wurtzite AlN (space group P6_3mc, hexagonal), Si_Al-v_N complex, charge -3, spin 1/2, about Cs symmetry, nucleus: N with 4 Al at 1.88 to 1.93 Å, 3.8 Å from the atom with the most spin, mean of 2 alike; r²SCAN on HSE06 geometries (remark: in a test radical the isotropic part was over 25% off the all-electron value); isotropic ¹⁴N hyperfine coupling a: 12.0 MHz; axial ¹⁴N hyperfine coupling b (A∥ = a + 2b): 1.66 MHz
wurtzite GaN (space group P6_3mc, hexagonal), In_Ga-Mn_Ga complex, charge -1, spin 5/2, about Cs symmetry, nucleus: N with 2 Ga at 1.88 to 1.89 Å, 1 Mn at 2.06 Å and 1 In at 2.08 Å, 2.06 Å from the atom with the most spin; HSE06; isotropic ¹⁴N hyperfine coupling a: 1.51 MHz; axial ¹⁴N hyperfine coupling b (A∥ = a + 2b): 0.32 MHz; quadrupole coupling eQVzz/h of ¹⁴N: -1.42 MHz; field-gradient asymmetry η: 0.02; net spin on the atom (in its Voronoi cell): 0.071 electrons; net s spin on the atom (in its PAW sphere): 0.002 electrons
hexagonal BN, B_N, at the measured lattice, charge -1, spin 1/2, about C3v symmetry, nucleus: N with 3 B at 1.42 to 1.46 Å, 2.61 Å from the atom with the most spin, mean of 6 alike; r²SCAN on HSE06 geometries (remark: in a test radical the isotropic part was over 25% off the all-electron value); isotropic ¹⁴N hyperfine coupling a: 0.32 MHz; axial ¹⁴N hyperfine coupling b (A∥ = a + 2b): 0.61 MHz
beta-Si3N4, Ag_Si, charge 0, spin 3/2, about Cs symmetry, nucleus: N with 2 Si at 1.67 to 1.68 Å and 1 Ag at 2.01 Å, 3.35 Å from the atom with the most spin, mean of 2 alike; DD-PBE0 on HSE06 geometries; isotropic ¹⁴N hyperfine coupling a: 7.30 MHz; axial ¹⁴N hyperfine coupling b (A∥ = a + 2b): 3.55 MHz; quadrupole coupling eQVzz/h of ¹⁴N: -2.22 MHz; net spin on the atom (in its Voronoi cell): 0.300 electrons